gaseous CrO2H(OiPr)⁺, doublet, rearranged, cation of: hydrido(isopropoxo)dioxochromium
functional: ωB97X-D3(BJ)
zero-point energy: 3.149 eV

gaseous Y(OMe)⁺, doublet, cation of: methoxoyttrium
functional: ωB97X-D3(BJ)
zero-point energy: 1.136 eV
lowest harmonic wavenumber: 165 cm-1
highest harmonic wavenumber: 3174 cm-1

gaseous CI2⁺, doublet, cation of: diiodomethylene
functional: ωB97X-D3(BJ)
zero-point energy: 0.097 eV

gaseous PH2(SMe)⁻, doublet, anion of: (methanethiolato)phosphine
functional: ωB97X-D3(BJ)
remark: the ion is at best metastable
zero-point energy: 1.454 eV
lowest harmonic wavenumber: 56 cm-1
highest harmonic wavenumber: 3091 cm-1

gaseous CClBr2I⁺, doublet, rearranged, cation of: dibromochloroiodomethane
functional: ωB97X-D3(BJ)
remark: the ion is at best metastable
zero-point energy: 0.211 eV
lowest harmonic wavenumber: 118 cm-1
highest harmonic wavenumber: 872 cm-1

gaseous Ga(NHMe)3⁻, doublet, anion of: tris(methylamido)gallium
functional: ωB97X-D3(BJ)
remark: the ion is at best metastable
zero-point energy: 4.352 eV

gaseous SnMe2(NMe2)⁺, singlet, cation of: (dimethylamido)dimethyltin
functional: ωB97X-D3(BJ)
zero-point energy: 4.247 eV

gaseous CH2BrI, name: bromoiodomethane
functional: ωB97X-D3(BJ)
zero-point energy: 0.768 eV
lowest harmonic wavenumber: 147 cm-1
highest harmonic wavenumber: 3247 cm-1

gaseous WOCl2, name: dichlorooxotungsten
functional: ωB97X-D3(BJ)
remark: a ground state's spin is unsure
zero-point energy: 0.143 eV

gaseous ClNO2⁺, doublet, in loosely held pieces, cation of: nitryl chloride
functional: ωB97X-D3(BJ)
zero-point energy: 0.341 eV

gaseous InMe2(NHMe), name: dimethyl(methylamido)indium
functional: ωB97X-D3(BJ)
zero-point energy: 3.394 eV

gaseous La(SH)3⁺, doublet, cation of: tris(sulfanyl)lanthanum
functional: ωB97X-D3(BJ)
zero-point energy: 0.716 eV
lowest harmonic wavenumber: 64 cm-1
highest harmonic wavenumber: 2744 cm-1

gaseous BCl(PH3)⁺, doublet, cation of: chloro(phosphine)boron
functional: ωB97X-D3(BJ)
zero-point energy: 0.863 eV
lowest harmonic wavenumber: 104 cm-1
highest harmonic wavenumber: 2572 cm-1

gaseous Pt(CO)4, name: tetracarbonylplatinum
functional: ωB97X-D3(BJ)
zero-point energy: 0.840 eV

gaseous IrS⁺, quintet, cation of: iridium monosulfide
functional: ωB97X-D3(BJ)
zero-point energy: 0.032 eV
harmonic wavenumber: 519 cm-1

gaseous GaPhCl2, name: dichloro(phenyl)gallium
functional: ωB97X-D3(BJ)
zero-point energy: 2.567 eV

gaseous Mo(O)HCl⁻, doublet, anion of: chlorohydridooxomolybdenum
functional: ωB97X-D3(BJ)
zero-point energy: 0.256 eV

gaseous SnMe3(OMe)⁻, doublet, anion of: methoxotrimethyltin
functional: ωB97X-D3(BJ)
remark: the ion is at best metastable
zero-point energy: 3.959 eV

gaseous SiH2Me⁺, singlet, cation of: dihydrido(methyl)silicon
functional: ωB97X-D3(BJ)
zero-point energy: 1.408 eV
lowest harmonic wavenumber: 61 cm-1
highest harmonic wavenumber: 3175 cm-1

gaseous Rh(CO)3⁻, singlet, anion of: tricarbonylrhodium
functional: ωB97X-D3(BJ)
zero-point energy: 0.608 eV
lowest harmonic wavenumber: 23 cm-1
highest harmonic wavenumber: 2058 cm-1

gaseous TiCl2(NH2), name: amidodichlorotitanium
functional: ωB97X-D3(BJ)
zero-point energy: 0.741 eV
lowest harmonic wavenumber: 95 cm-1
highest harmonic wavenumber: 3651 cm-1

gaseous PbCl4⁺, doublet, cation of: lead tetrachloride
functional: ωB97X-D3(BJ)
zero-point energy: 0.117 eV
lowest harmonic wavenumber: 70 cm-1
highest harmonic wavenumber: 423 cm-1

gaseous GaMe(iBu), name: isobutyl(methyl)gallium
functional: ωB97X-D3(BJ)
zero-point energy: 4.260 eV

gaseous SiH2(iPr), name: dihydrido(isopropyl)silicon
functional: ωB97X-D3(BJ)
zero-point energy: 2.978 eV